According to RPBE ΔSCF on r2SCAN+rVV10 geometries, a surface Ru atom (bonded to 2 H and 9 Ru; level with the adsorbate-free surface's top heavy atom) beside reacted ClF3 (split into ClF2 (on Ru) and F (on Ru)) on Ru(0001)-(1×1)-H with H in all fcc hollows (adsorption density 0.99 nm⁻²) (remark: its lab check passed, but had no case like this; other products may be lower) has a core-level Ru 3d5/2 binding energy (from the Fermi level, calibrated to one measured line) of 279.72 eV and a core-level Ru 3d5/2 binding-energy shift (relative to the substrate's own line) of -0.27 eV.
According to HSE06, an O vacancy with 2 Al in place of Hf and Zr beside it near the interface of orthorhombic Hf0.5Zr0.5O2(100) on amorphous SiO2 (in orthorhombic Hf0.5Zr0.5O2, 0.3 Å from interface 1) (remark: one site in one model) has a net spin moment (charge state -1) of 1 μB and a largest Hirshfeld spin of one atom, on Si (charge state -1) of 0.54 μB.
At the LAK on r2SCAN geometries level, a Zn atom (bonded to 3 O; 2.12 Å from the defect) at an O vacancy (charge 0; the missing O was bonded to 2 In and 2 Zn; nearest metals In at 1.4 Å, Zn at 2.1 Å, In at 2.7 Å, Zn at 3.2 Å and Zn at 3.3 Å) in amorphous In-Zn oxide (In:Zn = 1:3) (remark: such values missed their lab check; a learned potential made the glass; includes a lasting rearrangement of the glass) shows a quadrupole coupling C_Q of ⁶⁷Zn of -14.7 MHz.
At the PBE0-D3(BJ)//ωB97X-D3(BJ) level, the gas-phase ion-pair formation e⁻ + InMe3(CO) → InMe3⁻ + CO⁺ + e⁻ (remark: not checked against measurements) shows a thermochemical threshold energy at 0 K of 13.92 eV.
According to HSE06-D3(BJ)//r2SCAN+rVV10, the reaction O-H* + SiH(NMe2)3 → O-Si(NMe2)3* + H2 (SiH(NMe2)3 = tris(dimethylamino)silane) on methylated amorphous SiO2 with 2.8 Si-CH3/nm² and 1.4 OH/nm² (model of SiOCH) (supercell area of 1.45 nm²) (remark: not checked against measurements; one patch of a glass that a learned potential made; the slab may have a lower form) has a reaction energy (from the separated reactants to the adsorbed products) of -1.86 eV, a reaction energy (from the separated reactants to the separated products) of -1.76 eV and a desorption energy of the gaseous product of 0.10 eV.
According to HSE06 (relaxed in HSE06) + transition-state theory with r2SCAN prefactors, a doubly H-occupied O vacancy in amorphous indium gallium zinc oxide (In:Ga:Zn = 5:1:3) (mean of the values at the individual sites) (remark: a learned potential made the glass; not checked against measurements) has a log10 of the lowest-barrier hop's rate per second (charge 0, H moves among the metals, at 100 °C) of 2.3, a log10 of the lowest-barrier hop's rate per second (charge 0, H moves among the metals, at 250 °C) of 5.5 and a log10 of the lowest-barrier hop's rate per second (charge 0, H moves among the metals, at 400 °C) of 7.3.
At the r2SCAN level, an O atom (bonded to 4 In; 3.92 Å from the defect) at an O vacancy holding one H (charge -1; as H on metal; the missing O was bonded to 4 In; nearest metals Ga at 1.7 Å, In at 1.7 Å, In at 1.8 Å, In at 3.2 Å and Zn at 3.6 Å) in amorphous In-Ga-Zn-O (In:Ga:Zn = 4:1:1) (remark: not checked against measurements; a learned potential made the glass; it may ionize in a larger cell; metals trap two of the electrons, and in HSE06 such forms are almost never as stable as charge +1; without the cell's charged background, about 0.2 eV higher per unit of positive charge; with the core hole its sign may differ) shows an initial-state O 1s binding-energy shift (relative to its element's mean in the defect-free film) of 0.25 eV and an initial-state O 1s binding-energy shift (relative to the same atom without the defect) of 0.17 eV.
According to r2SCAN, V_O–F complex near the a-SiO2/a-InGaZnO4 interface, model 2 (z = 3.4 Å into amorphous InGaZnO4, with z = 0 at interface 2) (remark: one site in one model; includes a wider rearrangement of the stack; a lower structure may be missing; not checked against measurements) has a binding energy (positive if bound) relative to interstitial F 7.0 Å into the amorphous InGaZnO4 (Fermi level at the VBM of amorphous InGaZnO4) of 1.95 eV and a binding energy (positive if bound) relative to interstitial F 7.0 Å into the amorphous InGaZnO4 (Fermi level at mid-gap of amorphous InGaZnO4) of 2.49 eV.
At the scalar-relativistic r2SCAN level, an isolated neutral Sr–Pt atom pair (energetically lowest electronic state obtained) shows an energy of the next electron configuration found above the lowest (0.8 Å apart) of 0.30 eV and an energy of the next electron configuration found above the lowest (0.9 Å apart) of 0.88 eV.
At the r2SCAN on r2SCAN+rVV10 geometries level, a surface O atom (bonded to 2 Hf, and to Hf of the adsorbate; 0.1 Å below the adsorbate-free surface's top heavy atom; O-Hf 2.05 to 2.15 Å, O-adsorbate Hf 2.03 Å; one of 2 alike) beside the adsorbed product of the step O-H* + O-Hf(NEtMe)3* → (O)2Hf(NEtMe)2* + HNEtMe (earlier: Hf(NEtMe)4 binds at O-H and loses NEtMe as HNEtMe) on hydroxylated m-HfO2(001) at a bridging OH coverage of 7.6 nm⁻² (adsorption density 0.95 nm⁻²) (remark: the product may have lower forms) shows a Bader charge of O (ground state) of -1.27 e and a Bader charge of O (with the core hole, counting its charge) of -0.78 e.
At the r2SCAN+rVV10 level, a short-circuited capacitor of (001)-oriented monoclinic Hf0.5Zr0.5O2 (space group P21/c) with (110)-oriented molybdenum electrodes (8 cation planes thick, ordered alloy, clamped to the polar phase's lattice, twofold axis a along the polar phase's long axis, bcc Mo strained to fit the film, abrupt single-domain model, at the narrower of its two interfaces) (remark: not checked against measurements) shows an areal density of contacts from the film's O to the electrode's Mo of 13.9 per nm², a shortest length of contacts from the film's O to the electrode's Mo of 2.08 Å, a mean length of contacts from the film's O to the electrode's Mo of 2.20 Å, an areal density of contacts from the film's Hf to the electrode's Mo of 15.1 per nm², a shortest length of contacts from the film's Hf to the electrode's Mo of 2.83 Å and a mean length of contacts from the film's Hf to the electrode's Mo of 3.36 Å.
According to LAK ΔSCF on r2SCAN geometries, the nearest metal to an H on metal at interstitial H (charge -1) in amorphous In-Ga-O with In:Ga = 1:1 (remark: not checked against measurements; a learned potential made the glass; some sites include a lasting rearrangement of the glass; most sites probably have a lower form) has a scatter (1σ) of the core-level Ga 2p binding-energy shift (over 10 sites where that is Ga) of 0.18 eV and a scatter (1σ) of the core-level In 3d binding-energy shift (over 6 sites where that is In) of 0.35 eV.
According to HSE06-D3(BJ)//r2SCAN+rVV10, the reaction Ge2H6(g) → Ge2H5* + H* (dissociative adsorption) at two bonded surface atoms (bare Ge and bare Ge) on H-terminated Ge(110) except at the reaction site (surface supercell of 1.36 nm²) (remark: r2SCAN+rVV10 missed its lab check on barriers) has an activation barrier (from the adsorbed state) of 0.74 eV, a transition-state energy (relative to the separated reactants) of 0.12 eV, a reverse barrier of 2.14 eV and an overall barrier (largest rise from any state to a later one) of 0.74 eV.
According to PBEsol ΔSCF on HSE06 geometries, an O atom (bonded to 1 Ga at 1.82 Å, 1 Al at 1.82 Å and 1 In at 2.15 Å; 2.6 Å from the defect's centre; 0.2 Å into the amorphous Al2O3 from the interface) at an O vacancy with added N (charge -1; 2.6 Å into the amorphous Al2O3 from the interface) in a stack of amorphous Al2O3 on amorphous InGaZnO4 (remark: atoms' shifts narrowly missed their lab check; one small model of the interface; includes a wider rearrangement of the stack) has a core-level O 1s binding-energy shift (relative to the same atom without the defect) of -0.12 eV, an initial-state part of the O 1s shift (relative to the same atom without the defect) of 0.00 eV and a final-state (screening) part of the O 1s shift (relative to the same atom without the defect) of -0.12 eV.
At the PW6B95-D3(BJ)//ωB97X-D3(BJ) level, the reactant complex of the gas-phase ligand exchange HfF4 + AlH(CH3)2 → HfHF3 + Al(CH3)2F (singlet) (remark: not checked against measurements) shows an enthalpy at 298 K relative to the separated reactants of -90.2 kJ/mol.
According to r2SCAN, the Σ11 (113) symmetrical tilt grain boundary with a [1-10] tilt axis in body-centered cubic niobium (remark: not checked against measurements) has a work of separation of 3.99 J/m².
According to ωB97M-V/C-PCM//B3LYP-D4, the aqueous cleavage of the Ga-O bond of Ga(OH)2(H2O)-OIn(OH)2(H2O) (a cluster model of an oxide of In, Ga, Zn or Sn, such as IGZO or ITO) by HCl (3 further explicit waters, etchant at 1 mol/L, its parts already together, a path on which the metal first binds the new group) (remark: this method missed its lab check; the vibrations don't confirm a saddle; includes the metal's uptake of water; the metal may hold too few waters; forms with a further bridge, which can be much lower, were left out) has a Gibbs energy of the first transition state relative to the separated reactants (Ga-Cl forms, 25 °C) of -91.4 kJ/mol.
According to PBEsol, a H_i center in 2H-MoS2 (space group P63/mmc) (2H polytype, at the measured lattice, charge -1, Cs symmetry, local vibrational mode: the 2nd highest of 3, a bend or wag of H across its bond to S) has a harmonic wavenumber of 698 cm-1.
At the PBE0-D3(BJ)//ωB97X-D3(BJ) level, the gas-phase dissociative electron attachment e⁻ + nOctSH → CH3CH2CH2CH2CH2CH2CH2⁻ + CH2SH (parent molecule: 1-octanethiol) (remark: not checked against measurements) shows a thermochemical threshold energy at 0 K of 3.49 eV.
At the HSE06 level, interstitial manganese diffusion in zincblende Si0.5Ge0.5 (an ordered alloy, path: the lowest for long-range travel, charge +1) (remark: not checked against measurements) shows a migration barrier of 0.53 eV, a migration volume (positive if pressure raises the barrier) of 5.7 Å³, a slope of the migration barrier with tensile biaxial strain in the (001) plane (minimum over orientations) of -43 meV/%, a slope of the migration barrier with tensile biaxial strain in the (001) plane (maximum over orientations) of -37 meV/%, a slope of the migration barrier with tensile strain under uniaxial stress along [110] (minimum over orientations) of -40 meV/% and a slope of the migration barrier with tensile strain under uniaxial stress along [110] (maximum over orientations) of 4 meV/%.
According to r2SCAN ΔSCF on r2SCAN+rVV10 geometries, a C atom (in C5H13O2Si; bonded to 2 H and 2 C) of the adsorbed product of the step N-H* + Si(nPr)(OMe)3 → N-Si(nPr)(OMe)2* + MeOH on Si3N4(0001) (β phase, NH2: 6.0 nm⁻², NH: 6.0 nm⁻²) (adsorption density 0.67 nm⁻²) (remark: not checked against measurements; the product may have lower forms) has a core-level C 1s binding-energy shift (relative to C bonded to 2 H and 2 C in gaseous Si(nPr)(OMe)3) of -1.33 eV, an initial-state part of the C 1s shift (relative to C bonded to 2 H and 2 C in gaseous Si(nPr)(OMe)3) of -0.42 eV and a final-state (screening) part of the C 1s shift (relative to C bonded to 2 H and 2 C in gaseous Si(nPr)(OMe)3) of -0.91 eV.
At the r2SCAN level, a Zn atom (bonded to 4 O; 3.75 Å from the defect) at an O vacancy holding one H (charge +1; as H on metal; the missing O was bonded to 2 Ga and 1 Zn; nearest metals Ga at 1.8 Å, Zn at 2.0 Å, Ga at 2.8 Å, In at 2.9 Å and In at 3.4 Å) in InGaZnO4 with an amorphous structure (remark: such values missed their lab check; a learned potential made the glass; includes a lasting rearrangement of the glass) shows a quadrupole coupling C_Q of ⁶⁷Zn of 17.4 MHz and a field-gradient asymmetry η of 0.86.
According to HSE06 on r2SCAN+rVV10 geometries, a free-standing (201) slab of antipolar orthorhombic (Pbca) ZrO2 with 3 cation layers (hkl relative to a 10.1 Å × 5.3 Å × 5.1 Å cell, unpassivated) (remark: not checked against measurements; the film left that phase as it relaxed, and what it became depends on the search) has an excess energy per surface area (mean of both faces, relative to the crystal) of 1.269 J/m², an energy relative to the bulk monoclinic (P21/c) phase of 1049.6 meV per cation and a magnitude of the difference between its faces' vacuum levels of 0.00 eV.
At the B2GP-PLYP-D3(BJ)//ωB97X-D3(BJ) level, the gas-phase dissociative ionization e⁻ + Te(SMe)2 → Te(SMe) + SMe⁺ + 2 e⁻ (remark: not checked against measurements) shows a thermochemical threshold energy at 0 K of 11.24 eV.
According to CCSD(T)//ωB97X-D3(BJ), the electron-induced dipolar dissociation of gaseous SiF3(SH) into SiF3⁺ and SH⁻ (remark: not checked against measurements) has a thermochemical threshold energy at 0 K of 10.97 eV.
At the TASK level, V_O near the a-HfO2/a-In3GaZn2O8 interface (4-coordinated site (all In) in amorphous In3GaZn2O8, 3.9 Å away from interface 2) (remark: one site in one model; a metastable level in HSE06; the glass itself may hold the carrier; the same calculation in HSE06 missed its lab check) shows a transition level above valence band of amorphous In3GaZn2O8 (+1/0) of 0.41 eV.
At the ωB97M-V//ωB97X-D3(BJ) level, elimination of neutral NH3 from gaseous HfF2(NH3)⁻ (a loosely bound anionic complex) to form HfF2⁻ (remark: not checked against measurements) shows a dissociation energy at 0 K of 0.23 eV.
According to PBE0-D3(BJ)/SMD//B3LYP-D4, the aqueous cleavage of the Si-N bond of Si(NH2)3-N(SiH3)2 (a cluster model of silicon nitride) by H2O2 (keeping its O-O bond) (3 further explicit waters, etchant at 1 mol/L) (remark: this method missed its lab check) has a Gibbs energy of the reactant complex relative to the separated reactants (25 °C) of 4.1 kJ/mol and a Gibbs energy of the product complex relative to the separated reactants (25 °C) of -22.8 kJ/mol.
At the LAK on r2SCAN geometries level, an O atom (neighbours Ga at 1.83 Å (which has 4 O), Ga at 1.90 Å (4 O), In at 2.16 Å (5 O); 2.46 Å from the defect) at an O vacancy (charge +1; the missing O was bonded to 1 In and 2 Ga; nearest metals Ga at 2.1 Å, In at 2.1 Å, Ga at 2.6 Å, Ga at 2.9 Å and Ga at 3.4 Å) in amorphous In-Ga oxide (In:Ga = 1:5) (remark: not checked against measurements; a learned potential made the glass; it may ionize in a larger cell; this form is never the stable one in HSE06) shows an isotropic ¹⁷O hyperfine coupling of -147 MHz, a principal ¹⁷O hyperfine value (smallest in size) of -138 MHz, a principal ¹⁷O hyperfine value (middle in size) of -139 MHz and a principal ¹⁷O hyperfine value (largest in size) of -163 MHz.
According to r2SCAN+rVV10, XeF2 adsorbed on hydroxylated rutile SnO2(110), with 4.7 terminal OH and 4.7 bridging OH per nm² (coverage 0.78 per nm², intact) has a net Bader charge on the adsorbate of 0.00 e and a vacuum level shift on adsorption of -0.08 eV.
According to r2SCAN+rVV10, Br-covered Au(100) at a coverage of 5.9 Br atoms/nm², starting from the clean surface (cell area 1.34 nm²) has a number of broken back bonds in the cell of 0.0.
According to PBEsol ΔSCF on r2SCAN geometries, an Al atom (bonded to 7 Ti at 2.73 to 2.89 Å and 2 Hf at 2.76 to 3.02 Å; in the electrode's outer plane) in a stack of amorphous HfO2 between Ti3AlC(001) electrodes (remark: atoms' shifts narrowly missed their lab check; one small model of the interface; the stack's own moments are left out; the frozen core made Al's shifts 12% off in test molecules) has a core-level Al 2p binding-energy shift (relative to the mean line inside the electrode) of -0.47 eV, an initial-state part of the Al 2p shift (relative to the mean line inside the electrode) of -0.42 eV and a final-state (screening) part of the Al 2p shift (relative to the mean line inside the electrode) of -0.05 eV.